Simulation summary

Crystal & Symmetry & Case & Method & Remark & Result \\
\hline
tetragonal CsPbI$_{3}$ (cesium lead iodide) & I4/mcm & uniaxial strain ε = +2.4% along [100] & PBE+D3 & - & hole effective mass m$_{h}$* harmonically averaged over directions 0.198 m0 \\
hexagonal CsCdBr$_{3}$ & - & uniaxial strain ε = +0.5% along [0001] & DFT (PBEsol) & doubtful & hole effective mass m$_{h}$* harmonically averaged over directions 0.924 m0 \\
tetragonal Pb$_{2}$AlTaO$_{6}$ (lead aluminum tantalum oxide) & P4/mmm & - & DFT (PBE) & - & hole effective mass m$_{h}$* harmonically averaged over directions 0.472 m0 \\
tetragonal KLaSn$_{2}$O$_{6}$ (potassium lanthanum tin oxide) & P4/mmm & uniaxial strain ε = +1.5% along [001] & DFT (PBEsol) & doubtful & hole effective mass m$_{h}$* harmonically averaged over directions 1.829 m0 \\
Ta2O5 & Cmmm & -1.6% biaxial strain in the (001) plane & DFT (PBEsol) & - & hole effective mass m$_{h}$* harmonically averaged over directions 2.012 m0 \\
zinc-blende AlP & - & biaxially strained by -0.8% in the (001) plane & DFT (PBE) & - & hole effective mass m$_{h}$* harmonically averaged over directions 0.372 m0; strain-induced change in total energy 1.121 meV per atom; mean in-plane normal stress in the tension-positive convention -1.040 GPa \\
rhombohedral ordered Al$_{0.8}$In$_{0.2}$N & R$\bar{3}$m & - & r2SCAN meta-GGA & - & hole effective mass m$_{h}$* harmonically averaged over directions 0.829 m0 \\
α-BeCl$_{2}$ & - & +3.6% biaxial strain in (001), no Poisson relaxation & DFT-LDA & - & hole effective mass m$_{h}$* harmonically averaged over directions 2.936 m0; strain-induced change in total energy 3.430 meV per atom; mean in-plane normal stress in the tension-positive convention 0.636 GPa \\
Zr3GeO8 & Amm2 & - & DFT (PBEsol) & doubtful & hole effective mass m$_{h}$* harmonically averaged over directions 1.635 m0 \\
trigonal In$_{2}$Ga$_{6}$TeSe$_{7}$ & P3m1 & shear strain of +5.4% between the [1$\bar{1}$00] and [0001] directions & PBE+D3(BJ) & - & hole effective mass m$_{h}$* harmonically averaged over directions 0.148 m0; strain-induced change in total energy -0.547 meV per atom; shear stress -0.146 GPa \\
monoclinic InAlGa2O6 & No. 8 & - & r2SCAN meta-GGA & doubtful & hole effective mass m$_{h}$* harmonically averaged over directions 1.521 m0 \\
h-BN & P63/mmc & -3% biaxial strain in the (0001) plane & PBE+rVV10L & doubtful & hole effective mass m$_{h}$* harmonically averaged over directions 0.888 m0 \\
MgZn2O3 & P3m1 & - & revTPSS & doubtful & hole effective mass m$_{h}$* harmonically averaged over directions 0.573 m0 \\
trigonal ordered MoS$_{1.5}$Se$_{0.5}$ & P3m1 & biaxially strained by -3% in the (0001) plane & DFT (PBEsol) & - & hole effective mass m$_{h}$* harmonically averaged over directions 1.045 m0 \\
orthorhombic HfZrSn$_{2}$O$_{8}$ (hafnium zirconium tin oxide) & Cmm2 & - & DFT (PBEsol) & - & hole effective mass m$_{h}$* harmonically averaged over directions 1.772 m0 \\
tetragonal SrTiO$_{3}$ & I4/mcm & -3% biaxial strain in (001), no Poisson relaxation & DFT-LDA & doubtful & hole effective mass m$_{h}$* harmonically averaged over directions 3.734 m0 \\